First-principles data

Compound, Space group, System, Method, Remark, Calculated least direct gap [eV], measured
B1 GdAs, -, geometry: r2SCAN-rVV10, mBJ, -, 0.71, -
NdVO4, I41/amd, -, HSEsol, 4f levels left out, 4.60, "band gap = 3.72 eV (zircon, single crystal, optical absorption)"